Computed values

1. amorphous InGaZnO4 cooled from the melt at 270 K/ps, O atom (bonded to 1 In, 1 Ga and 2 Zn; to 1 In, 1 Ga and 1 Zn without the defect; 3.40 Å from the defect) at interstitial H (charge +1; as a hydroxyl; nearest metals In at 2.7 Å, Zn at 2.8 Å, In at 2.8 Å, In at 3.1 Å and In at 3.1 Å): HSE06 on r2SCAN geometries (remark: such values missed their lab check; a learned potential made the glass; includes a lasting rearrangement of the glass) C_Q(¹⁷O) 3.54 MHz
2. amorphous oxide of In and Zn in the atomic ratio 1:3, O atom (bonded to 1 In and 3 Zn at 1.93 to 2.20 Å), defect-free, melt-quenched sample 4: r²SCAN (remark: such values missed their lab check; a learned potential made the glass) C_Q(¹⁷O) 2.33 MHz, η (EFG) 0.28
3. a-In–Ga–Zn–O with cation ratio In:Ga:Zn = 3:2:1, O atom (neighbours Ga at 1.92 Å (which has 4 O), In at 2.16 Å (5 O), In at 2.17 Å (6 O), In at 2.31 Å (5 O); 1.73 Å from the defect) at an O vacancy holding one H (charge -1; as H on metal; the missing O was bonded to 2 In and 2 Ga; nearest metals In at 2.0 Å, In at 2.3 Å, Ga at 2.3 Å, Ga at 2.3 Å and In at 2.9 Å): HSE06 on r2SCAN geometries (remark: such values missed their lab check; a learned potential made the glass; it may ionize in a larger cell; metals trap two of the electrons, and in HSE06 such forms are almost never as stable as charge +1) C_Q(¹⁷O) 2.88 MHz, η (EFG) 0.54
4. a-In–Ga–Zn–O with cation ratio In:Ga:Zn = 1:1:4, O atom (bonded to 1 Ga and 3 Zn; to 1 In, 1 Ga and 2 Zn without the defect; 3.07 Å from the defect) at interstitial H (charge -1; as a hydroxyl; nearest metals Zn at 2.2 Å, Zn at 2.3 Å, In at 2.5 Å, Zn at 2.7 Å and Zn at 2.9 Å): HSE06 on r2SCAN geometries (remark: such values missed their lab check; a learned potential made the glass; metals trap two of the electrons, and in HSE06 such forms are almost never as stable as charge +1; includes a lasting rearrangement of the glass; the sign means little, as η is near 1) C_Q(¹⁷O) -2.91 MHz
5. a-In–Ga–Zn–O with cation ratio In:Ga:Zn = 5:1:6, O atom (bonded to 2 In and 1 Ga at 1.81 to 2.23 Å), defect-free, melt-quenched sample 2: HSE06 on r2SCAN geometries (remark: such values missed their lab check; a learned potential made the glass) C_Q(¹⁷O) 4.77 MHz
6. a-In–Ga–Zn–O with cation ratio In:Ga:Zn = 1:1:2, O atom (bonded to 1 In, 1 Ga and 2 Zn; 2.68 Å from the defect) at an O vacancy holding one H (charge -1; as H on metal; the missing O was bonded to 1 In and 2 Zn; nearest metals Zn at 1.6 Å, Zn at 1.9 Å, In at 2.0 Å, Zn at 3.0 Å and Zn at 3.1 Å): r²SCAN (remark: such values missed their lab check; a learned potential made the glass; it may ionize in a larger cell; metals trap two of the electrons, and in HSE06 such forms are almost never as stable as charge +1) C_Q(¹⁷O) 2.30 MHz, η (EFG) 0.53
7. amorphous oxide of Ga and Zn in the atomic ratio 1:1, O atom (bonded to 1 Ga and 3 Zn at 1.91 to 1.98 Å), defect-free, melt-quenched sample 1: r²SCAN (remark: such values missed their lab check; a learned potential made the glass) C_Q(¹⁷O) 1.85 MHz, η (EFG) 0.18
8. amorphous In-Ga oxide (In:Ga = 1:1), O atom (bonded to 2 In and 1 Ga; 2.89 Å from the defect) at an O vacancy (charge 0; the missing O was bonded to 2 In and 1 Ga; nearest metals In at 1.8 Å, In at 2.3 Å, Ga at 3.0 Å, Ga at 3.1 Å and Ga at 3.3 Å): r²SCAN (remark: such values missed their lab check; a learned potential made the glass) C_Q(¹⁷O) 5.87 MHz, η (EFG) 0.07
9. a-In–Ga–Zn–O with cation ratio In:Ga:Zn = 3:1:1, O atom (bonded to 4 In; 3.41 Å from the defect) at an O vacancy (charge +2; the missing O was bonded to 2 In, 1 Ga and 1 Zn; nearest metals Zn at 2.1 Å, In at 2.5 Å, In at 2.5 Å, Ga at 2.7 Å and In at 3.5 Å): HSE06 on r2SCAN geometries (remark: such values missed their lab check; a learned potential made the glass; includes a lasting rearrangement of the glass; the sign means little, as η is near 1) C_Q(¹⁷O) 1.79 MHz
10. amorphous oxide of Ga and Zn in the atomic ratio 2:1, O atom (bonded to 4 Ga; to 3 Ga without the defect; 2.56 Å from the defect) at interstitial H (charge -1; as a hydroxyl; nearest metals Ga at 2.5 Å, Ga at 2.5 Å, Zn at 2.9 Å, Ga at 3.0 Å and Ga at 3.2 Å): HSE06 on r2SCAN geometries (remark: such values missed their lab check; a learned potential made the glass; metals trap two of the electrons, and in HSE06 such forms are almost never as stable as charge +1; includes a lasting rearrangement of the glass) C_Q(¹⁷O) -2.57 MHz
11. Ga2O3 in the amorphous phase, O atom (bonded to 4 Ga; 3.82 Å from the defect) at an O vacancy (charge 0; the missing O was bonded to 2 Ga; nearest metals Ga at 1.3 Å, Ga at 1.6 Å, Ga at 3.0 Å, Ga at 3.5 Å and Ga at 3.7 Å): LAK on r2SCAN geometries (remark: such values missed their lab check; a learned potential made the glass; includes a lasting rearrangement of the glass) C_Q(¹⁷O) -3.25 MHz
12. a-In–Ga–Zn–O with cation ratio In:Ga:Zn = 1:3:2, O atom (bonded to 1 In and 2 Ga; 2.66 Å from the defect) at interstitial H (charge +1; as a hydroxyl; nearest metals Ga at 2.4 Å, Ga at 2.5 Å, Ga at 2.5 Å, Ga at 2.7 Å and In at 3.2 Å): LAK on r2SCAN geometries (remark: such values missed their lab check; a learned potential made the glass) C_Q(¹⁷O) 5.11 MHz
13. a-In–Ga–Zn–O with cation ratio In:Ga:Zn = 2:1:1, O atom (bonded to 2 In and 1 Ga; 3.77 Å from the defect) at an O vacancy (charge +2; the missing O was bonded to 2 In and 1 Ga; nearest metals In at 2.2 Å, Ga at 2.9 Å, Zn at 3.2 Å, In at 3.4 Å and Ga at 3.8 Å): r²SCAN (remark: such values missed their lab check; a learned potential made the glass) C_Q(¹⁷O) 5.51 MHz, η (EFG) 0.77
14. amorphous In-Ga-Zn oxide (In:Ga:Zn = 2:2:1), O atom (bonded to 3 In and 1 Zn; 2.35 Å from the defect) at interstitial H (charge -1; as a hydroxyl; nearest metals In at 2.6 Å, In at 2.6 Å, In at 2.7 Å, Ga at 2.8 Å and In at 2.8 Å): r²SCAN (remark: such values missed their lab check; a learned potential made the glass; it may ionize in a larger cell; metals trap two of the electrons, and in HSE06 such forms are almost never as stable as charge +1) C_Q(¹⁷O) -2.40 MHz, η (EFG) 0.72
15. a-In–Ga–Zn–O with cation ratio In:Ga:Zn = 3:1:2, O atom (bonded to 2 In and 2 Zn; 3.53 Å from the defect) at an O vacancy holding one H (charge +1; as H on metal; the missing O was bonded to 3 In; nearest metals In at 2.0 Å, In at 2.3 Å, In at 2.5 Å, Zn at 3.6 Å and In at 3.7 Å): HSE06 on r2SCAN geometries (remark: such values missed their lab check; a learned potential made the glass) C_Q(¹⁷O) 0.65 MHz
16. a-In–Ga–Zn–O with cation ratio In:Ga:Zn = 2:1:2, O atom (bonded to 2 In and 2 Zn at 2.02 to 2.14 Å), defect-free, melt-quenched sample 3: r2SCAN with semicore states (remark: such values missed their lab check; a learned potential made the glass) C_Q(¹⁷O) -1.48 MHz